formula, space group, system, theory, remark, result
ordered Sn0.5Ge0.5O2, Cmmm, chlorine interstitial (Cl_i), "r2SCAN, against HSE06's band edges", -, E_C − E_D 0.72 eV; depth ΔE of the deepest defect level from the closer of E_c and E_v 0.72 eV
WCo7, P-6m2, fluorine interstitial (F_i), r²SCAN, -, binding energy E_b of one inserted F atom -0.66 eV; volume occupied by a single inserted F atom 17.7 Å3; difference in total cell magnetic moment (with minus without one interstitial F atom) 4.51 μB
magnetoplumbite-type CaAl12O19, -, -, r²SCAN, -, net magnetic moment μ 0.0 μ_B/atom
ordered Mg0.25Cd0.25Zn0.5Se, I-42m, (001) surface, r2SCAN+rVV10, -, surface formation energy 0.6 J/m²
CsPr(CO3)2, P-1, -, r2SCAN+rVV10, -, D_calc 4.45 g cm⁻³; ΔE vs. competing phases -46 meV per atom
defect chalcopyrite ZnGa2Se4, -, -, r2SCAN's harmonic phonons, -, "zero-point correction to E_g from r2SCAN phonons, excluding lattice expansion -75 meV; band gap renormalization at 300 K (fixed lattice, r2SCAN phonons) -195 meV"
ordered PbHf0.6Ti0.4O3, Cm, -, r²SCAN, with spin-orbit coupling, ΔE vs. competing phases 32 meV per atom
FeZn2, Cmcm, (130) surface, r²SCAN, -, work function φ 4.5 eV
In6WO12, R-3, -, DD-r2SCANH with spin-orbit coupling, -, DD-r2SCANH minimum direct gap minus fundamental gap 0.00 eV
CaFe2B6, Immm, "(121) surface, spin-unpolarized", r²SCAN, -, surface formation energy 2.0 J/m²
pyroxene-type BiGaO3, -, -, r²SCAN, -, D_calc 7.80 g cm⁻³; ΔE vs. competing phases 16 meV per atom; cohesive energy 4.41 eV per atom
Sr2AlCrAsO3, P4/nmm, -, r²SCAN, -, mean atomic volume 15 Å³ per atom
trirutile MgTa2O6, -, -, r²SCAN, -, ε_STH − ε_VBM 1.83 eV; energy gain upon hole self-trapping 0.43 eV
La2Ti3O9, Pmmm, (010) surface, r²SCAN, -, surface formation energy 1.1 J/m²
Sn7VO16, C2, -, r2SCANh, the magnetic order is undecided, net magnetic moment μ 0.0 μ_B/atom
LaGdO2, R-3m, -, r²SCAN, -, elongation of the Wulff polyhedron 1.016; equilibrium crystal shape (ECS) flatness 1; Wulff-shape surface energy Σγ_hkl A_hkl/ΣA_hkl 1.03 J/m²; 5 nm particle formation energy -2.930 eV per atom; ECS sphericity 0.93